beta-Si₃N₄ in P6₃/m, V(Si), charge -3, spin 1/2, about Cs symmetry, nucleus: Si with 4 N at 1.65 to 1.78 Å, part of the defect, 1.65 Å from the atom with the most spin; HSE06 hybrid DFT; atomic spin population (Voronoi partitioning): 0.005 electrons; s-projected spin magnetization within the atom's PAW sphere: -0.003 electrons; spin-up minus spin-down p occupation in the atom's PAW sphere: -0.005 electrons; Nd↑ − Nd↓ in the atom's PAW sphere: 0.009 electrons
diamond cubic Si in Fd3̄m, In(Si)-B(Si), charge -1, spin 1/2, about C3v symmetry, nucleus: Si with 1 B at 2.04 Å and 3 Si at 2.39 Å, 2.04 Å from the atom with the most spin, mean of 3 alike; HSE06 hybrid DFT; atomic spin population (Voronoi partitioning): 0.014 electrons; s-projected spin magnetization within the atom's PAW sphere: -0.002 electrons; spin-up minus spin-down p occupation in the atom's PAW sphere: -0.002 electrons; Nd↑ − Nd↓ in the atom's PAW sphere: 0.007 electrons
4H-SiC in P63mc, Ge on Si's site next to a vacancy of C, 4H polytype, charge +1, spin 1/2, on the hexagonal site of Si and the quasi-cubic site of C, about Cs symmetry, nucleus: Si with 4 C at 1.87 to 1.88 Å, 3.07 Å from the atom with the most spin; HSE06 hybrid DFT; atomic spin population (Voronoi partitioning): 0.006 electrons; s-projected spin magnetization within the atom's PAW sphere: 0.001 electrons; spin-up minus spin-down p occupation in the atom's PAW sphere: 0.003 electrons
monoclinic HfO₂ in P2₁/c, Si(Hf)-C(O), charge +3, spin 1/2, on the O site with 3 Hf at a mean 2.08 Å, about C1 symmetry, nucleus: Hf with 6 O at 2.02 to 2.23 Å and 1 C at 2.71 Å, 2.71 Å from the atom with the most spin; r2SCAN on HSE06 geometries; atomic spin population (Voronoi partitioning): 0.065 electrons